At the CCSD(T)//ωB97X-D3(BJ) level, the RuF₂Cl + Cl channel of gas-phase RuF₂Cl₂ dissociation (remark: not checked against measurements; some of this molecule's thresholds have a large triples correction; a ground state's spin is unsure) shows a bond dissociation energy at 0 K of 2.11 eV.

According to CCSD(T)//ωB97X-D3(BJ), H atom loss from gaseous TaHF to form TaF (remark: not checked against measurements; a ground state's spin is unsure; spin-contaminated) has a bond dissociation energy at 0 K of 2.65 eV.

According to B2GP-PLYP-D3(BJ)//ωB97X-D3(BJ), the gas-phase dissociation Ir(allyl)(CO) → Ir(allyl) + CO (remark: not checked against measurements) has a bond dissociation energy at 0 K of 2.70 eV.

According to PBE0-D3(BJ)//ωB97X-D3(BJ), Br atom loss from gaseous GaBr$_{3}$(C$_{2}$H$_{4}$) to form GaBr$_{2}$(C$_{2}$H$_{4}$) (remark: not checked against measurements) has a bond dissociation energy at 0 K of 3.39 eV.

At the r²SCAN-D4//ωB97X-D3(BJ) level, the gas-phase dissociation Se(iPr) → Se + iPr (remark: not checked against measurements) shows a bond dissociation energy at 0 K of 2.44 eV.

At the ωB97M-V//ωB97X-D3(BJ) level, the gas-phase dissociation PH(OMe) → P(OMe) + H (remark: not checked against measurements) shows a bond dissociation energy at 0 K of 3.16 eV.

At the CCSD(T)//ωB97X-D3(BJ) level, F atom loss from gaseous AlF$_{2}$I to form AlFI (remark: not checked against measurements) shows a bond dissociation energy at 0 K of 6.61 eV.

According to B2GP-PLYP-D3(BJ)//ωB97X-D3(BJ), the gas-phase dissociation Pt(CO)2(PF3) → Pt(CO)(PF3) + CO (remark: not checked against measurements) has a bond dissociation energy at 0 K of 1.17 eV.

At the B2GP-PLYP-D3(BJ)//ωB97X-D3(BJ) level, the gas-phase dissociation PCl2(NEt2) → PCl2 + NEt2 (remark: not checked against measurements) shows a bond dissociation energy at 0 K of 3.09 eV.

At the ωB97M-V//ωB97X-D3(BJ) level, F atom loss from gaseous ReOF to form ReO (remark: not checked against measurements; a ground state's spin is unsure; lacks the spin-orbit correction) shows a bond dissociation energy at 0 K of 5.90 eV.

At the PBE0-D3(BJ)//ωB97X-D3(BJ) level, the gas-phase dissociation Me2O → OCH3 + CH3 (parent molecule: dimethyl ether) (remark: not checked against measurements) shows a bond dissociation energy at 0 K of 3.36 eV.

According to B2GP-PLYP-D3(BJ)//ωB97X-D3(BJ), the gas-phase dissociation InF3(NHMe2) → InF2(NHMe2) + F (remark: not checked against measurements) has a bond dissociation energy at 0 K of 4.81 eV.

According to B2GP-PLYP-D3(BJ)//ωB97X-D3(BJ), the gas-phase dissociation GeEt3Cl → GeEt2Cl + C2H5 (remark: not checked against measurements) has a bond dissociation energy at 0 K of 3.23 eV.

At the PBE0-D3(BJ)//ωB97X-D3(BJ) level, the gas-phase dissociation SiH2(OSiMe3) → SiH2 + OSiMe3 (remark: not checked against measurements) shows a bond dissociation energy at 0 K of 4.54 eV.

At the r²SCAN-D4//ωB97X-D3(BJ) level, Cl atom loss from gaseous CoCl(CO)$_{3}$ to form Co(CO)$_{3}$ (remark: not checked against measurements; a ground state's spin is unsure) shows a bond dissociation energy at 0 K of 3.37 eV.

According to ωB97M-V//ωB97X-D3(BJ), the gas-phase dissociation FeCpH → FeH + Cp (remark: not checked against measurements; unsure, as CCSD(T) disagrees) has a bond dissociation energy at 0 K of 3.56 eV.

According to PBE0-D3(BJ)//ωB97X-D3(BJ), the reaction Rh(PF$_{3}$)(g) → Rh(g) + PF$_{3}$(g) (remark: not checked against measurements; a ground state's spin is unsure; an atom's spin-orbit lowering may be too small) has a bond dissociation energy at 0 K of 2.17 eV.

According to ωB97M-V//ωB97X-D3(BJ), the gas-phase dissociation ZnF(acac) → Zn(acac) + F (acac: acetylacetonato) (remark: not checked against measurements) has a bond dissociation energy at 0 K of 5.33 eV.

According to B2GP-PLYP-D3(BJ)//ωB97X-D3(BJ), the gas-phase dissociation ZrCl(OMe) → ZrCl + OCH3 (remark: not checked against measurements; a ground state's spin is unsure) has a bond dissociation energy at 0 K of 5.39 eV.

At the CCSD(T)//ωB97X-D3(BJ) level, the gas-phase dissociation BH2Me → BHMe + H (remark: not checked against measurements) shows a bond dissociation energy at 0 K of 4.43 eV.

At the r²SCAN-D4//ωB97X-D3(BJ) level, O atom loss from gaseous WOCl$_{4}$(C$_{2}$H$_{4}$) to form WCl$_{4}$(C$_{2}$H$_{4}$) (remark: not checked against measurements; a ground state's spin is unsure) shows a bond dissociation energy at 0 K of 5.90 eV.

At the B2GP-PLYP-D3(BJ)//ωB97X-D3(BJ) level, the gas-phase dissociation GeCl2(NEtMe) → GeCl(NEtMe) + Cl (remark: not checked against measurements) shows a bond dissociation energy at 0 K of 1.95 eV.

At the CCSD(T)//ωB97X-D3(BJ) level, the gas-phase dissociation AlMe(OSiH3) → AlMe + SiH3O (remark: not checked against measurements) shows a bond dissociation energy at 0 K of 4.29 eV.

At the r²SCAN-D4//ωB97X-D3(BJ) level, Y(SiH$_{3}$)Cl$_{2}$ → YCl$_{2}$ + SiH$_{3}$ (gas phase) (remark: not checked against measurements) shows a bond dissociation energy at 0 K of 2.30 eV.